## CsAcBe4N4 in P4/nbm
r2SCAN+rVV10 results
cell volume per atom: 14 Å^3/atom

## K$_3$RhF$_6$ in P2$_1$/c, No. 14
r²SCAN results
E$_{form}$: -2.6 eV atom⁻¹

## Hf$_2$GeO$_6$ in I4$_1$/a, No. 88
r²SCAN results
cell volume per atom: 11 Å^3/atom

## L10 manganese aluminum
r²SCAN results
E$_{form}$: -0.3 eV atom⁻¹
experiment: MnAl (phase not stated): formation enthalpy -43.4 kJ/mol

## CaPdSb in F-43m, No. 216, (100) surface plane, alt. termination
r²SCAN results
surface energy γ: 0.8 J/m2

## CrSiO5 in Cmc21, (010) surface, spin-paired calculation
r2SCAN+rVV10 results
valence band maximum below the vacuum level: 9.1 eV

## HfN–HfO$_2$–SiO$_2$ trilayer (HfO$_2$ thickness 1.8 nm, SiO$_2$ thickness 0.5 nm, cap-plane Sr count 1, O-plane N count 2)
PBEsol rigid separation results
work per unit area to separate the interface into two free surfaces: 6.34 J/m2

## Cu3Au-type La$_3$In, (111) surface plane
r²SCAN results
surface energy γ: 0.8 J/m2